First-principles data

Formula, Case, Method, Remark, Result
Si(110) surface with all other sites capped by H, "band of the antisymmetric Ge-H stretch of GeH3 bonded to Ge (one mode per cell) at the reacting site before the step GeH3* → GeH* + H2(g) (at two bonded surface atoms (Ge-GeH3 and Ge-H)), 1.3 nm² cell", r²SCAN+rVV10, -, harmonic vibrational wavenumber ν̃ 2131 cm^-1; anharmonic frequency (Morse estimate) 2053 cm^-1; ω_harm (D in place of H) 1520 cm^-1
amorphous SiO₂ slab bearing 4.1 OH per square nanometer of surface, "band of the twist of CH2 bonded to C and Si (mixed with the rock of CH3 bonded to C; the higher in wavenumber of 2 such; one mode per cell) at the reacting site after the step O-H* + Si(nPr)(OMe)3 → O-Si(nPr)(OMe)2* + MeOH, 1.5 nm² cell", rev-vdW-DF2, "such values missed their lab check in r2SCAN+rVV10; one small patch, and a learned potential made the glass; the product may have lower forms", harmonic vibrational wavenumber ν̃ 1198 cm^-1